Al₂ScIn₃N₆ (No. 157), -2.4% [11-20] uniaxial strain by PBE -> lowest q = 0 optical phonon frequency ν_opt (minus sign if imaginary) 127.1 cm-1
wurtzite GaAs (No. 186), -2.25% [11-20] uniaxial strain by bond-order (force field) -> lowest q = 0 optical phonon frequency ν_opt (minus sign if imaginary) 92.24 cm-1
Ni₇FeCo₆ (No. 123) by MEAM (force field) -> lowest q = 0 optical phonon frequency ν_opt (minus sign if imaginary) 64.59 cm-1
Al₂NP (No. 160) by MACE-MPA-0+D3(BJ) (machine-learned potential) -> lowest q = 0 optical phonon frequency ν_opt (minus sign if imaginary) 156.1 cm-1
BAlSb₂ (No. 115) by PBE -> lowest q = 0 optical phonon frequency ν_opt (minus sign if imaginary) 72.70 cm-1
Nb₂TiHf₂N₅ (No. 160) by PET-OMat-S (machine-learned potential) -> lowest q = 0 optical phonon frequency ν_opt (minus sign if imaginary) 77.05 cm-1
ordered Zn₀.₈₇₅Hg₀.₁₂₅Se₀.₇₅Te₀.₂₅ (No. 38) by PET-OMAD-S (machine-learned potential) -> lowest q = 0 optical phonon frequency ν_opt (minus sign if imaginary) 25.40 cm-1
Ag₂KPS₄ (No. 121), +1% biaxial strain parallel to (100) by PBEsol -> lowest q = 0 optical phonon frequency ν_opt (minus sign if imaginary) 23.12 cm-1, mean high-frequency relative permittivity 6.236, directionally averaged long-wavelength refractive index 2.497
Ag2CuAl (P4/mmm), at 16 GPa by PBEsol -> lowest q = 0 optical phonon frequency ν_opt (minus sign if imaginary) 121.5 cm-1
RuTiO₃ (No. 161) by PET-OMat-S (machine-learned potential) -> lowest q = 0 optical phonon frequency ν_opt (minus sign if imaginary) 112.6 cm-1
hcp Sn (No. 194) by r2SCAN -> lowest q = 0 optical phonon frequency ν_opt (minus sign if imaginary) 23.20 cm-1
B1 HfN, ε_biax = +2.4% in the (001) plane, all other strains zero by PBEsol -> lowest q = 0 optical phonon frequency ν_opt (minus sign if imaginary) 441.8 cm-1
ordered MgS₀.₅Se₀.₅ (No. 115), -2% biaxial strain parallel to (001) by PBEsol -> lowest q = 0 optical phonon frequency ν_opt (minus sign if imaginary) 90.31 cm-1, mean high-frequency relative permittivity 4.473, directionally averaged long-wavelength refractive index 2.115, n_e − n_o 0.007
AlB2-type ZrB₂ (No. 191) by r2SCAN -> lowest q = 0 optical phonon frequency ν_opt (minus sign if imaginary) 454.5 cm-1
Ru6CN2 (P312) by SevenNet-0 (machine-learned potential) (remark: doubtful: it relaxed to a cell whose proportions differ from the given one's by over 8%) -> lowest q = 0 optical phonon frequency ν_opt (minus sign if imaginary) -162.0 cm-1
Ga3AlP4 (P3m1), on the lattice of Ga3AlAs4 by MACE-MPA-0 (machine-learned potential) -> lowest q = 0 optical phonon frequency ν_opt (minus sign if imaginary) 65.79 cm-1